amorphous InGaZnO4 of low density (5.24 g/cm³), O atom (neighbours Ga at 1.82 Å (which has 4 O), In at 2.10 Å (4 O), In at 2.12 Å (5 O); 3.36 Å from the defect) at an O vacancy holding one H (charge 0; as H on metal; the missing O was bonded to 1 In and 2 Zn; nearest metals Zn at 1.8 Å, In at 1.9 Å, Zn at 2.1 Å, Zn at 2.5 Å and Zn at 3.2 Å) by HSE06 on r2SCAN geometries (remark: a learned potential made the glass; this form is never the stable one in HSE06) -> s-orbital spin population in the atom's PAW sphere 0.007 electrons, α minus β p-electron population in the atom's PAW sphere 0.056 electrons
amorphous multicomponent oxide with In, Ga and Zn cations in a mole ratio of 1:3:2, O atom (bonded to 2 Ga and 1 Zn; 3.81 Å from the defect) at interstitial H (charge +1; as a hydroxyl; nearest metals Zn at 2.4 Å, In at 2.5 Å, In at 2.8 Å, Ga at 2.9 Å and Zn at 2.9 Å) by DFT-r2SCAN (remark: not checked against measurements; a learned potential made the glass; without the cell's charged background, about 0.2 eV higher per unit of positive charge; with the core hole its sign may differ) -> ΔEB(O 1s, initial state) with respect to the pristine-film O average 0.20 eV, ΔEB(O 1s, initial state) with respect to the same site in the defect-free cell 0.06 eV
a-GaZnO (Ga:Zn = 5:1), Ga atom (bonded to 4 O; 3.44 Å from the defect) at interstitial H (charge +1; as a hydroxyl; nearest metals Ga at 2.3 Å, Ga at 2.4 Å, Ga at 2.5 Å, Ga at 2.5 Å and Ga at 3.1 Å) by HSE06 on r2SCAN geometries (remark: such values missed their lab check; a learned potential made the glass) -> ⁷¹Ga NMR quadrupolar coupling parameter C_Q -15.7 MHz
one Ti atom on free-standing monolayer 1H-MoS2 with two neighbouring empty S columns, where it lands by r2SCAN+rVV10 (remark: this method missed its lab check) -> perpendicular distance from the mid-plane of the sheet 1.74 Å